A (0001) surface slab of Rh3Si2 (thickness of about 10 Å, with substitution of the outermost Rh by Pt) was studied in DFT (PBE), where its average DOS within approximately ±0.2 eV of the Fermi level equals 0.275 states/eV per atom.